- hafnium tungsten nitride HfWN₂ (P-6, #174), (10-10) biaxial strain, ε = +0.8%: MACE-MPA-0 (machine-learned potential) volume 12 Å³ per atom
- Na2OsRuF12 (C2): r²SCAN (remark: doubtful: it includes the strain energy of another functional's geometry) formation energy -2.3 eV per atom
- Ni-Pd-Au-In compound Ni₂Pd₄Au₃In₃ (P3m1, #156): DFT-LDA density of states within about 0.4 eV of the Fermi level 0.591 states/eV per atom
- SnPbCd₂Br₄I₄ (P-1, #2), (100) biaxial strain, ε = +0.75%: r2SCAN+rVV10 volume 36 Å³ per atom
- CsK2OCl (P4/mbm): GGA-PBEsol formation energy -1.4 eV per atom
- PbFBr, two-dimensional (2D) nanosheet, in the PbFI lattice: GW (G0W0 from r2SCAN) calculated band gap 5.1 eV
- Hf4S4Se3Te (P3m1): DFT-LDA formation energy -1.4 eV per atom
- La-Pt-Au-Ga compound LaPt₄AuGa₂ (R-3m, #166): PET-OMat-S (machine-learned potential) lowest optical phonon at the zone centre (negative if imaginary) 52.15 cm⁻¹
- potassium iridium sulfide KIrS₂ (P-3m1, #164): r²SCAN formation energy -0.9 eV per atom
- Au-Ag-Pd-Sn compound AuAgPdSn (Ama2, #40): PET-OMAD-S (machine-learned potential) lowest optical phonon at the zone centre (negative if imaginary) 33.41 cm⁻¹
- BaSrAl4Se4Te4 (C222): HSE onset of strong absorption (10 per μm) 3.794 eV, reflectance at 589 nm 18.09 %, refractive index at 589 nm 2.480, extinction coefficient at 589 nm 0.000, refractive index at 193 nm 2.237, extinction coefficient at 193 nm 2.093
- C₃H₃BrN₂O₃ (P2₁/m, #11), (100) biaxial strain, ε = -0.5%: r2SCAN+D3(BJ) energy relative to the unstrained cell 0.044 meV/atom, mean in-plane stress, positive in tension -0.135 GPa
- CuZnHgBSe4 (I-4), +1% uniaxial strain along [100]: GGA-PBEsol (remark: doubtful: the gap is so narrow that the bands may be inverted) hole mass (harmonic mean over directions) 0.186 m_e
- PbZn₄S₃Se₂ (I-4m2, #119): r²SCAN mean electron effective mass 0.78 electron masses
- Hf-Cd-Bi compound Hf₆CdBi₂ (P-62m, #189): TM (remark: doubtful: it includes the strain energy of another functional's geometry) formation energy -0.1 eV per atom
- Cs₂SH₂Br₄ (I4/mmm, #139): GGA-PBEsol volume 31 Å³ per atom